We ran r2SCAN on In8Sb (I4/mmm) and found that its reflectivity for light of wavelength 450 nm is 83 %, its reflectivity for light of wavelength 550 nm is 86 %, its reflectivity for light of wavelength 633 nm is 85 % and its reflectivity for light of wavelength 650 nm is 85 %.
When Nb12Zn3Al (Pmmm) is calculated with r2SCAN, the reflectivity for light of wavelength 450 nm is 58 %, the reflectivity for light of wavelength 550 nm is 60 %, the reflectivity for light of wavelength 633 nm is 63 % and the reflectivity for light of wavelength 650 nm is 63 %.
When Nb4GaC2S (P-6m2) is calculated with r2SCAN, the reflectivity for light of wavelength 450 nm is 48 %, the reflectivity for light of wavelength 550 nm is 48 %, the reflectivity for light of wavelength 633 nm is 50 % and the reflectivity for light of wavelength 650 nm is 52 %.
When Cu2AsS4 (I-42m) is calculated with r2SCAN, the reflectivity for light of wavelength 450 nm is 24 %, the reflectivity for light of wavelength 550 nm is 17 %, the reflectivity for light of wavelength 633 nm is 27 % and the reflectivity for light of wavelength 650 nm is 27 %.
When Ti5Ta2Mo5 (C2/m) is calculated with r2SCAN, the reflectivity for light of wavelength 450 nm is 55 %, the reflectivity for light of wavelength 550 nm is 57 %, the reflectivity for light of wavelength 633 nm is 60 % and the reflectivity for light of wavelength 650 nm is 60 %.
When Sc6IrPt5 (Cmmm) is calculated with r2SCAN, the reflectivity for light of wavelength 450 nm is 19 %, the reflectivity for light of wavelength 550 nm is 55 %, the reflectivity for light of wavelength 633 nm is 64 % and the reflectivity for light of wavelength 650 nm is 65 %.
We ran r2SCAN on LaPd2Zn2 (C2/m) and found that its reflectivity for light of wavelength 450 nm is 47 %, its reflectivity for light of wavelength 550 nm is 51 %, its reflectivity for light of wavelength 633 nm is 61 % and its reflectivity for light of wavelength 650 nm is 62 %.
When La2Pd3Al9 (Cmcm) is calculated with r2SCAN, the reflectivity for light of wavelength 450 nm is 57 %, the reflectivity for light of wavelength 550 nm is 57 %, the reflectivity for light of wavelength 633 nm is 57 % and the reflectivity for light of wavelength 650 nm is 58 %.
When YMgRh4Al2 (P4/mmm) is calculated with r2SCAN, the reflectivity for light of wavelength 450 nm is 41 %, the reflectivity for light of wavelength 550 nm is 56 %, the reflectivity for light of wavelength 633 nm is 57 % and the reflectivity for light of wavelength 650 nm is 57 %.
We ran r2SCAN on Pd6AgAs (C2/m) and found that its reflectivity for light of wavelength 450 nm is 53 %, its reflectivity for light of wavelength 550 nm is 58 %, its reflectivity for light of wavelength 633 nm is 62 % and its reflectivity for light of wavelength 650 nm is 63 %.
When Hf3Rh2CuGaAl2 (Amm2) is calculated with r2SCAN, the reflectivity for light of wavelength 450 nm is 54 %, the reflectivity for light of wavelength 550 nm is 55 %, the reflectivity for light of wavelength 633 nm is 56 % and the reflectivity for light of wavelength 650 nm is 57 %.
When YbNb(BO3)2 (R-3) is calculated with r2SCAN, the reflectivity for light of wavelength 450 nm is 11 %, the reflectivity for light of wavelength 550 nm is 10 %, the reflectivity for light of wavelength 633 nm is 10 % and the reflectivity for light of wavelength 650 nm is 10 %.